Calculated properties

crystal, space group, system, method, remark, result
2H-NbS2, -, -, r2SCAN+rVV10, doubtful: it includes the strain energy of another functional's geometry, energy per atom referenced to the R3m structure -2.88 meV/atom
As2In2ORb2, C2/m, -, DFT (PBEsol), -, strong-absorption onset (α = 10 μm⁻¹) 1.938 eV; optical reflectivity at a wavelength of 589 nm 34.70 %; refractive index at a wavelength of 589 nm 3.664; k at 589 nm 0.833; refractive index at a wavelength of 193 nm 1.105; k at 193 nm 1.787
Mg2S4SeZn3, I-4m2, -, DFT (r2SCAN), -, ρ 3.518 g/cm³; nearest-neighbor distance averaged over all atoms 2.386 angstrom; lattice constant a 3.911 angstrom; c 27.89 angstrom; mean distance d_avg of the 4 nearest atoms from the Mg site 2.482 angstrom
Ag4HfSc3, P4/mmm, -, PET-OMat-S (machine-learned potential), -, volume per atom 20.2 A^3/atom
C5H4O3, P21/c, at 8 GPa, r2SCAN+D4, -, mh* (harmonic average over directions) 2.811 m_e
RuPtCuAl3, Pmm2, -, DFT (PBEsol), -, mean density of states in a window of roughly ±0.2 eV centred on EF 0.762 states/eV per atom; electron spin polarization in an energy window around EF -16.21 %; largest local spin magnetic moment μ_spin 0.605 Bohr magnetons
Nb3MoAl2C2, P3m1, -, hybrid DFT (HSE06), -, elastic modulus C33 311.6 GPa; elastic modulus C44 159.2 GPa; Poisson's ratio (Voigt–Reuss–Hill average) 0.233; polycrystalline longitudinal sound velocity 7.379 km/s; transverse acoustic velocity vT in polycrystalline form 4.355 km/s; elastic Debye temperature θD 595.5 K
double perovskite Ca3O6W, -, -, MS2, -, conduction-band effective mass 1.14 m_e
HNZr, F-43m, -, DFT (PBEsol), -, calculated energy gap 1.64 eV
FePt5, P4/mmm, -, BEEF-vdW, -, magnetization M 0.66 Bohr magnetons per atom
GePb4Te5, I4, -, DFT (r2SCAN), -, lattice constant a 10.16 angstrom; c 6.519 angstrom; ρ 7.590 g/cm³; nearest-neighbor distance averaged over all atoms 3.044 angstrom
AlCl6La, C2, keeping the YAlCl6 lattice, HSE06+BSE, doubtful, Eb^exc of the direct-exciton ground state 1.617 eV; spectral position of the lowest-energy bright exciton 4.505 eV; n_BSE(589 nm) 1.905
GaPtTi, P63/mmc, -, hybrid DFT (HSE06), -, E_f -0.95 eV/atom
Co4Ga3Mg, P4/mmm, -, DFT (r2SCAN), -, ρ 8.264 g/cm³; nearest-neighbor distance averaged over all atoms 2.465 angstrom; lattice constant a 4.048 angstrom; c 5.753 angstrom; mean distance d_avg of the 12 nearest atoms from the Ga site 2.602 angstrom
In3Ir3NbTa2, Amm2, -, optB88-vdW, -, calculated energy gap 0.00 eV
Br4CsH2K, I422, -, DFT (PBEsol), -, E_f -1.16 eV/atom
PdPt2Si2, P4/mbm, -, hybrid DFT (HSE06), -, calculated energy gap 0.00 eV
CaCoNiGe2, I-4m2, -, optPBE-vdW, -, volume per atom 16.8 A^3/atom
Cu2Pd4SiY, R-3m, biaxially strained by -1.5% in the (0001) plane, PET-OMat-S (machine-learned potential), -, volume per atom 15.4 A^3/atom
Mg2Ni2Si3, C2/m, +2% [100] uniaxial strain, DFT (r2SCAN), -, distance from Mg to its farthest first-shell neighbor 3.119 angstrom; mean transverse strain ε_trans -0.304 %
Ga2GeO6Zn, P4/mmm, -, DFT (r2SCAN), -, mean density of states in a window of roughly ±0.2 eV centred on EF 0.264 states/eV per atom
Cd2HgMg2Te5, Cm, biaxially strained by +1% in the (001) plane, hybrid DFT (HSE06), -, calculated energy gap 1.71 eV
CaCr2S4, P2/m, "two-up, one-down spin sequence", AM05, -, largest local spin magnetic moment μ_spin 2.839 Bohr magnetons; energy relative to the ferromagnetically initialized state -1.465 meV per Cr atom
Mg2Pb3S3Se2, R-3m, -, WC, -, E_f -0.84 eV/atom